Simulation summary

PtY6Se2S3 (space group C2/m) was studied in r²SCAN, where its Y-4d N(E_F) per eV per Y atom equals 0.69, its Pt-5d N(E_F) per eV per Pt atom equals 0.13, its Se-4p N(E_F) per eV per Se atom equals 0.071 and its S-3p N(E_F) per eV per S atom equals 0.081.
Within r²SCAN, Mg2Ag3Al (space group Cmcm) is found to have an Ag-4d N(E_F) per eV per Ag atom of 0.036 and an Al-3p N(E_F) per eV per Al atom of 0.40.
Ga2Ca6O (space group P21/c) was studied in r²SCAN, where its Ca-3d N(E_F) per eV per Ca atom equals 0.30, its Ga-4s N(E_F) per eV per Ga atom equals 0.009, its Ga-4p N(E_F) per eV per Ga atom equals 0.98 and its O-2p N(E_F) per eV per O atom equals 0.012.
Within r²SCAN, ZnAu8Ni2 (space group C2/m) is found to have a Ni-3d N(E_F) per eV per Ni atom of 1.19, an Au-5d N(E_F) per eV per Au atom of 0.098 and a Zn-3d N(E_F) per eV per Zn atom of 0.004.
Within r²SCAN, ZnFe5Sc2B2 (space group P4/mbm) is found to have a Sc-3d N(E_F) per eV per Sc atom of 0.25, a Fe-3d N(E_F) per eV per Fe atom of 0.68, a Zn-3d N(E_F) per eV per Zn atom of 0.011 and a B-2p N(E_F) per eV per B atom of 0.17.
ZnCuCa (space group Imm2) was studied in r²SCAN, where its Ca-3d N(E_F) per eV per Ca atom equals 0.53, its Cu-3d N(E_F) per eV per Cu atom equals 0.066 and its Zn-3d N(E_F) per eV per Zn atom equals 0.006.
Ga4Au2PtCa (space group R-3m) was studied in r²SCAN, where its Ca-3d N(E_F) per eV per Ca atom equals 0.31, its Pt-5d N(E_F) per eV per Pt atom equals 0.20, its Au-5d N(E_F) per eV per Au atom equals 0.094, its Ga-4s N(E_F) per eV per Ga atom equals 0.086 and its Ga-4p N(E_F) per eV per Ga atom equals 0.38.
Within r²SCAN, TaFe4Al3 (space group P4/mmm) is found to have a Ta-5d N(E_F) per eV per Ta atom of 0.18, a Fe-3d N(E_F) per eV per Fe atom of 0.31 and an Al-3p N(E_F) per eV per Al atom of 0.099.
Within r²SCAN, CoSc4 (space group I41/amd) is found to have a Sc-3d N(E_F) per eV per Sc atom of 0.95 and a Co-3d N(E_F) per eV per Co atom of 0.28.
Co5NbTi4 (space group P4/mmm) was studied in r²SCAN, where its Ti-3d N(E_F) per eV per Ti atom equals 0.76, its Nb-4d N(E_F) per eV per Nb atom equals 0.83 and its Co-3d N(E_F) per eV per Co atom equals 0.22.
Zn5Ca (space group Pnma) was studied in r²SCAN, where its Ca-3d N(E_F) per eV per Ca atom equals 0.59 and its Zn-3d N(E_F) per eV per Zn atom equals 0.007.
GaRuCoMn (space group F-43m) was studied in r²SCAN, where its Mn-3d N(E_F) per eV per Mn atom equals 0.39, its Co-3d N(E_F) per eV per Co atom equals 0.51, its Ru-4d N(E_F) per eV per Ru atom equals 0.58, its Ga-4s N(E_F) per eV per Ga atom equals 0.021 and its Ga-4p N(E_F) per eV per Ga atom equals 0.13.
Within r²SCAN, ZnY4Se3 (space group I4/mmm) is found to have an Y-4d N(E_F) per eV per Y atom of 0.49, a Zn-3d N(E_F) per eV per Zn atom of 0.008 and a Se-4p N(E_F) per eV per Se atom of 0.053.
Within r²SCAN, Mn2As3 (space group R-3c) is found to have a Mn-3d N(E_F) per eV per Mn atom of 0.42, an As-4s N(E_F) per eV per As atom of 0.017 and an As-4p N(E_F) per eV per As atom of 0.26.
BaPt2In2 (space group C2/c) was studied in r²SCAN, where its Ba-5d N(E_F) per eV per Ba atom equals 0.41, its Pt-5d N(E_F) per eV per Pt atom equals 0.28, its In-5s N(E_F) per eV per In atom equals 0.083 and its In-5p N(E_F) per eV per In atom equals 0.51.
Nb4NiGe (space group P4/mcc) was studied in r²SCAN, where its Nb-4d N(E_F) per eV per Nb atom equals 1.04, its Ni-3d N(E_F) per eV per Ni atom equals 0.58, its Ge-4s N(E_F) per eV per Ge atom equals 0.013 and its Ge-4p N(E_F) per eV per Ge atom equals 0.054.
Pd2GdSi2 (space group I4/mmm) was studied in r²SCAN, where its Gd-5d N(E_F) per eV per Gd atom equals 0.59, its Gd-4f N(E_F) per eV per Gd atom equals 0.037, its Pd-4d N(E_F) per eV per Pd atom equals 0.31 and its Si-3p N(E_F) per eV per Si atom equals 0.32.
Within r²SCAN, IrLa5Ge2 (space group Pbam) is found to have a La-5d N(E_F) per eV per La atom of 0.84, a La-4f N(E_F) per eV per La atom of 0.076, an Ir-5d N(E_F) per eV per Ir atom of 0.15, a Ge-4s N(E_F) per eV per Ge atom of 0.007 and a Ge-4p N(E_F) per eV per Ge atom of 0.21.
Ga2Mg2Ca (space group C2/m) was studied in r²SCAN, where its Ca-3d N(E_F) per eV per Ca atom equals 0.51, its Ga-4s N(E_F) per eV per Ga atom equals 0.050 and its Ga-4p N(E_F) per eV per Ga atom equals 0.40.
NiFe2Mo (space group P4/mmm) was studied in r²SCAN, where its Mo-4d N(E_F) per eV per Mo atom equals 0.80, its Fe-3d N(E_F) per eV per Fe atom equals 0.61 and its Ni-3d N(E_F) per eV per Ni atom equals 0.25.
Within r²SCAN, Pt4SrBa8 (space group C2/m) is found to have a Ba-5d N(E_F) per eV per Ba atom of 0.46, a Sr-4d N(E_F) per eV per Sr atom of 0.86 and a Pt-5d N(E_F) per eV per Pt atom of 0.036.
Within r²SCAN, RuCrVSi (space group F-43m) is found to have a V-3d N(E_F) per eV per V atom of 0.30, a Cr-3d N(E_F) per eV per Cr atom of 0.88, a Ru-4d N(E_F) per eV per Ru atom of 0.38 and a Si-3p N(E_F) per eV per Si atom of 0.031.
AgMgY (space group P-62m) was studied in r²SCAN, where its Y-4d N(E_F) per eV per Y atom equals 1.39 and its Ag-4d N(E_F) per eV per Ag atom equals 0.049.
Within r²SCAN, Ga2Ba2Ge2P (space group C2/m) is found to have a Ba-5d N(E_F) per eV per Ba atom of 0.19, a Ga-4s N(E_F) per eV per Ga atom of 0.097, a Ga-4p N(E_F) per eV per Ga atom of 0.16, a Ge-4s N(E_F) per eV per Ge atom of 0.038, a Ge-4p N(E_F) per eV per Ge atom of 0.17 and a P-3p N(E_F) per eV per P atom of 0.050.
Pt6NiBa2P (space group R-3m) was studied in r²SCAN, where its Ba-5d N(E_F) per eV per Ba atom equals 0.16, its Ni-3d N(E_F) per eV per Ni atom equals 0.96, its Pt-5d N(E_F) per eV per Pt atom equals 0.37 and its P-3p N(E_F) per eV per P atom equals 0.22.
Ag2TeO4 (space group C2/m) was studied in r²SCAN, where its Ag-4d N(E_F) per eV per Ag atom equals 0.093, its Te-5s N(E_F) per eV per Te atom equals 0.003, its Te-5p N(E_F) per eV per Te atom equals 0.001 and its O-2p N(E_F) per eV per O atom equals 0.040.
Within r²SCAN, Rh2HfGa (space group Fm-3m) is found to have a Rh-4d N(E_F) per eV per Rh atom of 0.81, a Hf-5d N(E_F) per eV per Hf atom of 0.46, a Ga-4s N(E_F) per eV per Ga atom of 0.026 and a Ga-4p N(E_F) per eV per Ga atom of 0.45.
NbCo (space group R-3m) was studied in r²SCAN, where its Nb-4d N(E_F) per eV per Nb atom equals 0.86 and its Co-3d N(E_F) per eV per Co atom equals 0.74.
Ga2RuMg6 (space group P-62m) was studied in r²SCAN, where its Ru-4d N(E_F) per eV per Ru atom equals 0.36, its Ga-4s N(E_F) per eV per Ga atom equals 0.064 and its Ga-4p N(E_F) per eV per Ga atom equals 0.52.
Within r²SCAN, Ga2RhSr (space group R-3m) is found to have a Sr-4d N(E_F) per eV per Sr atom of 0.55, a Rh-4d N(E_F) per eV per Rh atom of 0.48, a Ga-4s N(E_F) per eV per Ga atom of 0.031 and a Ga-4p N(E_F) per eV per Ga atom of 0.38.
Zn2Cu3Sr (space group Cmcm) was studied in r²SCAN, where its Sr-4d N(E_F) per eV per Sr atom equals 0.72, its Cu-3d N(E_F) per eV per Cu atom equals 0.084 and its Zn-3d N(E_F) per eV per Zn atom equals 0.010.
Within r²SCAN, Zn3PtSr2 (space group Fmmm) is found to have a Sr-4d N(E_F) per eV per Sr atom of 0.53, a Pt-5d N(E_F) per eV per Pt atom of 0.15 and a Zn-3d N(E_F) per eV per Zn atom of 0.006.